compound & symmetry & case & method & remark & result \\
\hline
clean InP(110) surface & - & surface In atom (bonded to 3 P, and to O of the adsorbate; 0.5 Å below the adsorbate-free surface's top heavy atom) beside intact adsorbed EtOH, coverage 0.68 per nm² & HSE06 ΔSCF on r²SCAN+rVV10 geometries & its lab check passed, but had no case like this; its calibration, in a metal, may not carry over & binding energy E_b of the indium 3d5/2 level with respect to the vacuum level of the surface without adsorbates (calibrated to one measured line) 449.29 eV \\
O-deficient, Ba-doped monoclinic Hf0.5Zr0.5O2 (P21/c), 3.12% of cation sites holding Ba and 1.56% of O sites empty for charge neutrality & - & clamped to the polar phase's (111) plane at 0% biaxial strain, in its own lowest orientation, one quasi-random Zr16Hf15BaO63 cell & r²SCAN+rVV10 & not checked against measurements; the monoclinic phase is strongly distorted; linear only in small fields & direction-averaged clamped-strain static permittivity 26.5; clamped out-of-plane static permittivity, long axis ≈55° and twofold axis ≈55° from the film normal, normal within its acute angle 25.5; smallest principal component of the clamped static dielectric tensor 17.3; intermediate principal value of the clamped static dielectric tensor 24.5; largest principal static relative permittivity ε^S 37.7 \\
an N dangling bond (backed by three Ga) near the interface of Si3N4 on the polar faces of GaN & - & 1.0 Å into the GaN from interface 2, the N face, (000-1), of GaN against Si3N4, Fermi level at the VBM of GaN, against H2 molecules & HISS & one site in one model; a nearby site is lower; a lower state of another sort isn't counted; not checked against measurements & defect formation energy from the H-passivated site, charge state 0 2.11 eV \\
c-boron nitride & - & H_i diffusion, path: the lowest for long-range travel, charge +1 & HSE06 hybrid DFT & not checked against measurements & migration barrier E_m 0.31 eV; activation volume for migration (positive when the barrier increases with pressure) -1.6 Å3; dE_m/dε for in-plane biaxial strain, (001) plane (ε > 0 in tension, min. over orientations) 44 meV/%; highest slope of migration energy vs. tensile biaxial strain in the (001) plane among hop orientations 100 meV/%; lowest (signed) strain coefficient of the migration energy among orientations, under uniaxial tension along [110] 22 meV/%; maximum strain derivative of the migration barrier over orientations, uniaxial stress along [110] (tensile strain positive) 67 meV/% \\
(0001) surface of fluorinated α-Al2O3, 15.3 F atoms/nm² & - & reaction Al* + F* + Hacac(g) → Al(acac)* + HF(g) at a top Al atom (originally bonded to 3 O and 3 F), 1.37 nm² cell & r²SCAN+rVV10 & not checked against measurements & ligand uptake energy (negative = exothermic) 1.63 eV \\
non-crystalline SiO2 with 4.1 surface OH groups per square nanometer & - & reaction [C4H9O3P]H* + Hf(OtBu)4 → [C4H9O3P]Hf(OtBu)3* + tBuOH (Hf(OtBu)4 = tetrakis(tert-butoxo)hafnium) at a full inhibitor layer of butylphosphonic acid (bound by BuPO3H2 + OH* → PC4H10O3* + H2O; 3.4 per nm²), less one molecule per cell,, 1.45 nm² cell, gas at 10 Pa & transition-state theory on r²SCAN+rVV10 & not checked against measurements; a chelated product may be lower; an upper limit; one patch of a glass that a learned potential made; the slab has a lower form; with estimated vibrations & Arrhenius activation energy for desorption of the gaseous product at 250 °C 0.72 eV; log10 of the pre-exponential of the product desorption step in s⁻¹ at 250 °C 17.4; log10 of the rate coefficient for desorption of the gaseous product in s⁻¹ at 250 °C 10.4 \\
Ar + Tl system (two neutral atoms in free space) & - & lowest electronic state found, relative to the separate atoms & scalar-relativistic Hartree-Fock & not checked against measurements; lacks spin-orbit coupling, which matters here & E_int at R = 1.6 Å 20.18 eV; E_int at R = 1.8 Å 10.38 eV; E_int at R = 2 Å 5.480 eV; E_int at R = 2.2 Å 2.957 eV; E_int at R = 2.4 Å 1.620 eV; E_int at R = 2.6 Å 0.895 eV \\
EtSH adsorbed on Ru(0001), with a full layer of H in fcc hollows & - & coverage 0.99 per nm², intact & r²SCAN+rVV10 & not checked against measurements & electronic adsorption energy ΔE_ads, exothermic negative -0.45 eV \\
insertion SiHCl3(g) + SiF2(g) → SiHF2SiCl3(g) & - & - & CCSD(T)//ωB97X-D3(BJ) & the same calculation in ωB97M-V missed its lab check on activation energies & enthalpy barrier at 298 K with respect to the free reactants on the singlet potential energy surface 122.6 kJ/mol \\
wurtzite Al0.67Sc0.33N with Ca on 12.5% of the cation sites and compensating vacancies on 4.17% of the N sites & - & stress-free, one quasi-random Al26Sc16Ca6N46 cell & r2SCAN meta-GGA & - & clamped static relative permittivity perpendicular to the c axis 10.34; static relative permittivity ε_r along c at constant strain 16.08 \\
LaCu2Sn2 & P4/nmm & r2SCAN structure & LAK & - & resistivity–mean free path product for transport along a, constant-λ approximation 15.0 ×10⁻¹⁶ Ω m²; ρ₀λ product along c (constant mean free path approximation) 25.3 ×10⁻¹⁶ Ω m²; constant-mean-free-path ρλ (harmonic mean over the three principal axes) 17.4 ×10⁻¹⁶ Ω m² \\
unsupported (101) nanosheet comprising 5 cationic layers of t-Hf0.5Zr0.5O2 (P42/nmc) & - & indexed on a 3.6 × 3.6 × 5.2 Å cell, Hf and Zr in alternate planes, bare & PBEsol on r²SCAN+rVV10 geometries & not checked against measurements & specific surface energy (mean of both faces) 1.2 J/m²; relative energy ΔE referenced to monoclinic P21/c bulk 449.1 meV per cation; energy of the parent bulk crystal relative to the bulk monoclinic (P21/c) phase 106.6 meV per cation; abs(E_vac(top face) − E_vac(bottom face)) 0.02 eV \\